Sc3Ru2In3 (No. 189) by DFT-r2SCAN → interband part of Im ε(ω) at a photon energy of 3 eV 15, interband part of Im ε(ω) at a photon energy of 5 eV 8.1
Sr2Ir4Sn3Sb (P-4m2) by DFT-r2SCAN (remark: metallic, and in good metals electrons carry most of the heat) → K/μ 3.19, P-wave velocity VP 3.95 km/s, S-wave velocity VS 1.86 km/s, Debye sound velocity vD 2.09 km/s, Debye temperature 221 K, theoretical minimum κL 0.54 W/(m·K)
C14H22O4 (No. 4) by DFT-HSE06 → calculated minimum direct band gap 7.28 eV, calculated band gap with SOC 7.25 eV
RbTlBe2F6 (No. 74) by DFT-HSE06 → calculated minimum direct band gap 5.45 eV, calculated band gap with SOC 5.19 eV, calculated minimum direct band gap with spin-orbit coupling 5.19 eV